We ran r2SCAN on an O atom (neighbours Ga at 1.87 Å (which has 4 O), Ga at 1.95 Å (5 O), In at 2.14 Å (5 O); 2.82 Å from the defect) at an O vacancy (charge +1; the missing O was bonded to 2 In and 1 Zn; nearest metals In at 2.0 Å, In at 2.1 Å, Zn at 2.1 Å, Ga at 2.9 Å and Zn at 3.4 Å) in amorphous InGaZnO4 (cooled at 3 K/ps) (remark: not checked against measurements; a learned potential made the glass; this form is never the stable one in HSE06) and found that its isotropic ¹⁷O hyperfine constant a_iso is -83.0 MHz, its smallest-magnitude principal value of the ¹⁷O hyperfine tensor is -68.0 MHz, its principal value of A(¹⁷O) with the second-largest magnitude is -69.0 MHz and its oxygen-17 principal hyperfine parameter A of largest magnitude is -111 MHz.